V2AlGaO6 [No. 146] / DFT (r2SCAN) / density of states within about 0.2 eV of the Fermi energy: 0.140 states/eV per atom / near-E_F spin polarization: 100 % / largest on-site spin moment: 1.843 μB
WPtPd [Imm2], -1.2% biaxial strain in the (001) plane / DFT (PBEsol) / density of states within about 0.2 eV of the Fermi energy: 0.558 states/eV per atom / mean Fermi velocity ⟨v_F⟩: 5.139 10⁵ m/s / E(ε) − E(0): 7.957 meV per atom / average in-plane stress (tensile positive): -7.324 GPa
Pb2ZrTaO6 [No. 123] / DFT (PBEsol) / density of states within about 0.2 eV of the Fermi energy: 0.378 states/eV per atom
PtPdGe2 [No. 31], +2% [100] uniaxial strain / AM05 / density of states within about 0.2 eV of the Fermi energy: 0.293 states/eV per atom
tungsten hemicarbide [No. 58] / DFT (r2SCAN) / density of states within about 0.2 eV of the Fermi energy: 0.482 states/eV per atom / structural energy difference relative to the P-31m form: -10.21 meV per atom
NbMo2 [No. 69], in the WMo2 lattice / DFT (PBEsol) / density of states within about 0.2 eV of the Fermi energy: 0.521 states/eV per atom / mean Fermi velocity ⟨v_F⟩: 8.301 10⁵ m/s
NiCu4Zn5 [No. 123], +1.6% (001) biaxial strain, out-of-plane dimension fixed / DFT (PBE) / density of states within about 0.2 eV of the Fermi energy: 0.345 states/eV per atom / average in-plane stress (tensile positive): 3.629 GPa
Cd2Si2As3Br3 [No. 8] / DFT (LDA) / density of states within about 0.2 eV of the Fermi energy: 0.179 states/eV per atom
Al4N3Sb [No. 156], at 2 GPa / DFT (PBEsol) / density of states within about 0.2 eV of the Fermi energy: 0.176 states/eV per atom
Mn2PtPdNi4 [No. 47] / DFT (PBEsol) / density of states within about 0.2 eV of the Fermi energy: 1.020 states/eV per atom / near-E_F spin polarization: 10.08 % / largest on-site spin moment: 3.304 μB
D022 NbPd3 [I4/mmm], +1.2% biaxial strain in the (100) plane / DFT (PBE) / density of states within about 0.2 eV of the Fermi energy: 0.487 states/eV per atom / mean Fermi velocity ⟨v_F⟩: 4.478 10⁵ m/s / E(ε) − E(0): 3.189 meV per atom / average in-plane stress (tensile positive): 2.593 GPa
Y2Re4SiGeC2 [No. 38], biaxially strained by +2.4% in the (001) plane / DFT (PBEsol) / density of states within about 0.2 eV of the Fermi energy: 0.525 states/eV per atom
SrIn2Ag [No. 123], +3% [100] uniaxial strain / DFT (r2SCAN) / density of states within about 0.2 eV of the Fermi energy: 0.359 states/eV per atom / mean Fermi velocity ⟨v_F⟩: 6.958 10⁵ m/s
GaIn2BSb4 [Pm] / vdW-DF-cx / density of states within about 0.2 eV of the Fermi energy: 0.119 states/eV per atom
HfVSi [No. 216] / DFT (PBEsol) / density of states within about 0.2 eV of the Fermi energy: 1.266 states/eV per atom / mean Fermi velocity ⟨v_F⟩: 2.833 10⁵ m/s / near-E_F spin polarization: 13.03 % / largest on-site spin moment: 2.124 μB
Ag2In2SbF [P4mm], at 10 GPa / DFT (LDA) / density of states within about 0.2 eV of the Fermi energy: 0.245 states/eV per atom